With SOGGA, we obtain for SnPAsO6 (space group P312) (fixed SnVAsO6 cell) a D(E) averaged from about 0.2 eV below to about 0.2 eV above E_F of 0.066 states/eV per atom.
With HSE06, we obtain for tin disulfide (space group I4/mmm) a D(E) averaged from about 0.2 eV below to about 0.2 eV above E_F of 0.461 states/eV per atom.
Calculations on Ga5N4Sb (space group Imm2) (fixed Ga5N4As cell) with r2SCAN+SOC yield a D(E) averaged from about 0.2 eV below to about 0.2 eV above E_F of 0.100 states/eV per atom.
Calculations on Zr3SnH (space group Pm-3m) with BEEF-vdW yield a D(E) averaged from about 0.2 eV below to about 0.2 eV above E_F of 1.131 states/eV per atom.